Task: estimate the DFT-r2SCAN result for Pt6Be2Al7 (#164).
Answer: density ρ 10.05 g/cm^3, energy above the lowest-energy combination of other phases 46 meV per atom, cohesive energy per atom 5.41 eV/atom and DOS at the Fermi level 0.25 per eV per atom

Task: estimate the DFT-PBE result for elpasolite Rb2NaScF6.
Answer: density ρ 3.50 g/cm^3, energy above the lowest-energy combination of other phases -33 meV per atom and cohesive energy per atom 4.68 eV/atom

Q: What does DFT-r2SCAN give for Sc6IrTe2 (#189)?
A: The density ρ is 5.98 g/cm^3, the energy above the lowest-energy combination of other phases is 8 meV per atom, the cohesive energy per atom is 4.89 eV/atom and the DOS at the Fermi level is 0.93 per eV per atom.

Q: What does DFT-PBE give for YCo2B2 (#2) (spin-restricted)?
A: The density ρ is 6.44 g/cm^3, the cohesive energy per atom is 5.88 eV/atom and the DOS at the Fermi level is 0.52 per eV per atom.

Q: What does r²SCAN+rVV10 give for CaAgI3 (#12)?
A: The density ρ is 4.71 g/cm^3, the energy above the lowest-energy combination of other phases is 24 meV per atom and the cohesive energy per atom is 3.14 eV/atom.

Q: What does r²SCAN+U give for KFe4O7 (P312)?
A: The density ρ is 3.95 g/cm^3 and the DOS at the Fermi level is 0.277 per eV per atom.

Task: estimate the DFT-PBE result for MgCu2-type ZrZn2.
Answer: density ρ 7.28 g/cm^3, energy above the lowest-energy combination of other phases -16 meV per atom, cohesive energy per atom 3.11 eV/atom and DOS at the Fermi level 0.62 per eV per atom
Measurements on it find a density of 7.16 g/cm³ (cubic).

Q: What does r²SCAN+U give for Ca2FeCrO5 (#46)?
A: The density ρ is 4.06 g/cm^3.

Task: estimate the DFT-r2SCAN result for Co7Ni (#166).
Answer: density ρ 9.16 g/cm^3, energy above the lowest-energy combination of other phases 15 meV per atom, cohesive energy per atom 4.71 eV/atom and DOS at the Fermi level 0.73 per eV per atom

Task: estimate the r²SCAN+rVV10 result for cubic perovskite CsMgCl3 (Pm-3m).
Answer: density ρ 3.42 g/cm^3, energy above the lowest-energy combination of other phases 13 meV per atom and cohesive energy per atom 3.64 eV/atom
Experiment gives CsMgCl3 (hexagonal, CsNiCl3 type, P63/mmc) a density of 3.09 g/cm³ (single crystal, X-ray density).

Task: estimate the DFT-PBE result for LaSnSbP (P4/nmm).
Answer: density ρ 5.65 g/cm^3, energy above the lowest-energy combination of other phases 90 meV per atom, cohesive energy per atom 4.10 eV/atom and DOS at the Fermi level 0.26 per eV per atom

Q: What does r²SCAN+rVV10 give for Bi2AlO4Br (#125)?
A: The density ρ is 7.68 g/cm^3 and the cohesive energy per atom is 4.59 eV/atom.

Task: estimate the r²SCAN+rVV10 result for CsMn2Zn2As3 (P4mm).
Answer: density ρ 5.42 g/cm^3, energy above the lowest-energy combination of other phases -2 meV per atom and cohesive energy per atom 3.02 eV/atom

Task: estimate the DFT-r2SCAN result for BaUO3 (Pnma).
Answer: density ρ 8.15 g/cm^3, energy above the lowest-energy combination of other phases -37 meV per atom and cohesive energy per atom 6.62 eV/atom
When BaUO3 (perovskite type) is measured, the density is 8.324 g/cm³ (X-ray cell volume).

Q: What does DFT-r2SCAN give for EuHfIr2Pt4 (#139)?
A: The density ρ is 18.84 g/cm^3, the energy above the lowest-energy combination of other phases is 230 meV per atom, the cohesive energy per atom is 6.38 eV/atom and the DOS at the Fermi level is 0.95 per eV per atom.

Task: estimate the r²SCAN+U result for Rb3Mn2Pd2F12 (#25).
Answer: density ρ 4.52 g/cm^3, energy above the lowest-energy combination of other phases 55 meV per atom and DOS at the Fermi level 0.04 per eV per atom

Q: What does DFT-r2SCAN give for ZnCrF6 (#148)?
A: The density ρ is 4.02 g/cm^3, the energy above the lowest-energy combination of other phases is -38 meV per atom and the cohesive energy per atom is 3.97 eV/atom.

Task: estimate the r²SCAN+U result for ramsdellite TiO2 (Pnma) (no spin).
Answer: density ρ 3.87 g/cm^3
Measurements on TiO2 (TiO2-R (ramsdellite), Pnma) find a density of 3.87 g/cm³.

Task: estimate the DFT-r2SCAN result for CsCdSbS3 (#40).
Answer: density ρ 4.18 g/cm^3 and energy above the lowest-energy combination of other phases 32 meV per atom

Task: estimate the DFT-r2SCAN result for Li2BaCdAs2 (P3m1).
Answer: density ρ 4.99 g/cm^3, energy above the lowest-energy combination of other phases -16 meV per atom and cohesive energy per atom 2.93 eV/atom

Q: What does r²SCAN+rVV10 give for CsSn2Cl5 (I4/mcm)?
A: The density ρ is 3.79 g/cm^3, the energy above the lowest-energy combination of other phases is -12 meV per atom and the cohesive energy per atom is 3.33 eV/atom.

Task: estimate the DFT-PBE result for NaCeSi2N4 (#82).
Answer: density ρ 4.60 g/cm^3, energy above the lowest-energy combination of other phases 75 meV per atom and cohesive energy per atom 5.50 eV/atom

Q: What does DFT-r2SCAN give for La2AgIn3 (#156)?
A: The density ρ is 7.25 g/cm^3, the energy above the lowest-energy combination of other phases is -16 meV per atom, the cohesive energy per atom is 3.62 eV/atom and the DOS at the Fermi level is 0.12 per eV per atom.

Task: estimate the DFT-r2SCAN result for ReCoP (#62) (spin-restricted).
Answer: density ρ 13.13 g/cm^3, cohesive energy per atom 5.50 eV/atom and DOS at the Fermi level 0.85 per eV per atom

Task: estimate the r²SCAN+U result for BaNi3O4 (#15).
Answer: density ρ 6.19 g/cm^3 and energy above the lowest-energy combination of other phases 192 meV per atom

Q: What does DFT-r2SCAN give for L12 La3In (Pm-3m) (no spin)?
A: The density ρ is 6.76 g/cm^3, the cohesive energy per atom is 3.93 eV/atom and the DOS at the Fermi level is 1.62 per eV per atom.

Q: What does DFT-r2SCAN give for ScNb4B6 (Cmmm)?
A: The density ρ is 6.62 g/cm^3, the energy above the lowest-energy combination of other phases is 0 meV per atom, the cohesive energy per atom is 6.95 eV/atom and the DOS at the Fermi level is 0.17 per eV per atom.

Task: estimate the r²SCAN+rVV10 result for LaAlSiTe (#164).
Answer: density ρ 4.67 g/cm^3, cohesive energy per atom 4.60 eV/atom and DOS at the Fermi level 0.22 per eV per atom

Task: estimate the DFT-r2SCAN result for GdFe3CoB (#191).
Answer: density ρ 8.27 g/cm^3, energy above the lowest-energy combination of other phases 78 meV per atom, cohesive energy per atom 4.98 eV/atom and DOS at the Fermi level 0.79 per eV per atom

Task: estimate the DFT-PBE result for Tl3FeCl5 (#140).
Answer: density ρ 5.15 g/cm^3, energy above the lowest-energy combination of other phases 20 meV per atom and cohesive energy per atom 2.96 eV/atom

Task: estimate the r²SCAN+U result for La4Ni3O12 (#148).
Answer: density ρ 7.11 g/cm^3 and energy above the lowest-energy combination of other phases 111 meV per atom

Task: estimate the r²SCAN+U result for Ag3Co2F7 (#1).
Answer: density ρ 6.12 g/cm^3 and energy above the lowest-energy combination of other phases 15 meV per atom